Calculated properties

PET-OMat-S (machine-learned potential) gives SrMg$_5$ [P6/mmm, No. 191] a heat of formation of -0.05 eV per atom. DFT-HSE06 predicts that Pd$_2$P [Cmc2$_1$, No. 36] has a heat of formation of -0.58 eV per atom. SCAN gives Li$_2$Mn$_3$Te$_4$ [Cm, No. 8] (remark: doubtful: it includes the strain energy of another functional's geometry) a heat of formation of -0.61 eV per atom. PET-OMat-S+D3(BJ) (machine-learned potential) predicts that a nanosheet of Sn$_2$PtS$_6$ [R$\bar{3}$, No. 148] (1 ML) has a heat of formation of -0.47 eV per atom. DFT-PBEsol gives Cd$_5$Pb$_3$S$_2$Se$_2$Te$_4$ [Fmmm, No. 69] a heat of formation of -0.31 eV per atom. DFT-PBEsol predicts that Zr2RuPd [P4/mmm] has a heat of formation of -0.61 eV per atom. DFT-HSE06 predicts that La$_5$Ga$_2$ [C2/c, No. 15] (remark: doubtful: it includes the strain energy of another functional's geometry) has a heat of formation of -0.35 eV per atom. BEEF-vdW predicts that a nanosheet of Hf$_3$Ta$_2$Se$_{10}$ [C2/m, No. 12] (1 ML) (remark: doubtful: it includes the strain energy of another functional's geometry) has a heat of formation of -1.02 eV per atom. DFT (LDA) predicts that BaSn$_2$Ge$_2$ [I4/mmm, No. 139] (remark: doubtful: it includes the strain energy of another functional's geometry) has a heat of formation of -0.31 eV per atom. DFT-r2SCAN predicts that Mn2Fe2Co [Fmmm] (remark: doubtful: it relaxed to a cell whose proportions differ from the given one's by over 8%) has a heat of formation of 0.08 eV per atom. DFT-PBEsol predicts that CaCuCl4 [I4/mcm] has a heat of formation of -1.44 eV per atom. DFT (LDA) gives Pt2CuZn [R-3m] (remark: doubtful: it includes the strain energy of another functional's geometry) a heat of formation of -0.27 eV per atom. DFT (LDA) gives Nb$_2$FeB$_2$ [P4/mbm, No. 127] a heat of formation of -0.66 eV per atom. DFT-r2SCAN gives Nb$_2$AlCo$_5$ [C222, No. 21] a heat of formation of -0.09 eV per atom. DFT-r2SCAN gives Pd3Au5 [Cmmm] a heat of formation of -0.09 eV per atom. DFT-r2SCAN gives Y6Cu2ZnAg3 [I4mm] a heat of formation of -0.31 eV per atom.